DFT results

Compound & Space group & System & Method & Remark & Result \\
\hline
a-InZnO (In:Zn = 1:3) & - & O atom (bonded to 1 In and 3 Zn; 3.52 Å from the defect) at an O vacancy holding one H (charge -1; as H on metal; the missing O was bonded to 1 In and 3 Zn; nearest metals Zn at 1.5 Å, Zn at 2.0 Å, Zn at 2.1 Å, In at 2.1 Å and In at 3.5 Å) & HSE06 on r2SCAN geometries & such values missed their lab check; a learned potential made the glass; it may ionize in a larger cell; metals trap two of the electrons, and in HSE06 such forms are almost never as stable as charge +1 & C_Q(¹⁷O) -1.38 MHz \\
H at an interstitial site in amorphous Ga-Zn oxide (Ga:Zn = 1:5 at. ratio) & - & - & HISS & a learned potential made the glass; not checked against measurements; some of its traps are shallow in r2SCAN, and may ionise in a larger cell & standard deviation across sites of the energy of a hydroxyl next to two trapped electrons relative to the hydride in charge state -1 0.28 eV \\
bare Rh(111) & - & surface Rh atom (bonded to 9 Rh, and to Si of the adsorbate; level with the adsorbate-free surface's top heavy atom; one of 2 alike) beside reacted Si2Cl6 (split into 2 × Cl2Si (on Rh) and 2 × Cl (on Rh)), coverage 1.01 per nm² & RPBE ΔSCF on r2SCAN+rVV10 geometries & its lab check passed, but had no case like this; other products may be lower & binding energy E$_{b}$ of the rhodium 3d5/2 level with respect to the Fermi energy after calibration to one experimental line 307.02 eV; Rh 3d5/2 relative binding energy (substrate line set to zero) -0.20 eV \\
a-In–Ga–Zn–O with cation ratio In:Ga:Zn = 1:3:6 & - & Ga atom (bonded to 4 O; 3.75 Å from the defect) at an O vacancy (charge +2; the missing O was bonded to 2 In, 1 Ga and 1 Zn; nearest metals In at 2.0 Å, Zn at 2.2 Å, Ga at 2.3 Å, In at 2.7 Å and Zn at 3.3 Å) & LAK on r2SCAN geometries & such values missed their lab check; a learned potential made the glass; includes a lasting rearrangement of the glass & gallium-71 quadrupolar coupling C_Q 13.3 MHz \\
the gas-phase dissociative ionization e⁻ + iPr-amd → CH3CHNC(CH3)NCH(CH3)2 + CH3⁺ + 2 e⁻ & - & parent molecule: the neutral radical of the N,N'-diisopropylacetamidinato ligand & ωB97M-V//ωB97X-D3(BJ) & not checked against measurements & thermochemical threshold E$_{th}$(0 K) 10.80 eV \\
AlMe2Cl adsorbed on hydroxylated monoclinic ZrO2(001), with 7.5 bridging OH per nm² & - & coverage 0.93 per nm², intact & ωB97M-V//r2SCAN+rVV10 & not checked against measurements; counts from the monomer, though the vapour can be largely dimers & adsorption energy, negative when adsorption is favourable -2.27 eV \\
gaseous Si(O)Me & - & name: methyloxosilicon & ωB97M-V//ωB97X-D3(BJ) & not checked against measurements & IE_v 8.90 eV; IE_ad 8.09 eV; vertical electron affinity (VEA) 1.63 eV; adiabatic electron affinity E$_{ea}$ 1.92 eV; VDE (anion) 2.04 eV \\
a 5-layer stack of WSe2 in AbA BcB CaC BcB CaC stacking & - & sites lettered from the bottom, anions in capitals & rev-vdW-DF2 & not checked against measurements & vertical distance between the adjacent surface atomic planes of layers 1 and 2, counted from the bottom 3.184 Å; vertical distance between the adjacent surface atomic planes of layers 2 and 3, counted from the bottom 3.184 Å; vertical distance between the adjacent surface atomic planes of layers 3 and 4, counted from the bottom 3.186 Å; vertical distance between the adjacent surface atomic planes of layers 4 and 5, counted from the bottom 3.186 Å \\
removal of a neutral NH$_{2}$ fragment from P(NH$_{2}$)$_{2}$⁺ in vacuum to leave P(NH$_{2}$)⁺ & - & - & ωB97M-V//ωB97X-D3(BJ) & not checked against measurements & 0 K dissociation energy 4.83 eV \\
hexagonal Ru & P6$_{3}$/mmc & Pt substituting for Ru at the I2 intrinsic stacking fault on (0001) & PBEsol on r2SCAN geometries & not checked against measurements & E$_{seg}$ at the site nearest the fault plane, negative for binding -0.334 eV \\
gas-phase proton-transfer reaction HfI$_{4}$ + N$_{2}$H$_{4}$ → Hf(NH$_{2}$NH)I$_{3}$ + HI & - & - & ωB97X-D3(BJ) & - & length of the newly formed Hf–N bond in the first product 1.99 Å; Hf–N Mayer bond order in the first product (new bond) 1.49; Hirshfeld partial charge on the Hf atom of the first product 0.47 e; H-I bond length in the second product (bond formed by the reaction) 1.61 Å; H-I Mayer BO (bond formed, product 2) 0.99 \\
Si$_{2}$H$_{6}$(ads) on NiSi(111) (Ni/Si-terminated, precovered with Cp at 1.9 × 10¹⁴ cm⁻²) & - & 1.54 nm² cell & rev-vdW-DF2 & - & total net Bader charge summed over the adsorbate atoms -0.06 e; ΔΦ$_{ads}$ 0.10 eV; highest harmonic vibrational frequency of the adsorbate 2164 cm⁻¹ \\